Computed values

crystal & system & method & density of states within about 0.2 eV of the Fermi level [states/eV per atom] \\
\hline
AuGa2 & (111) film, about 10 Å thick & rSCAN & 0.417 \\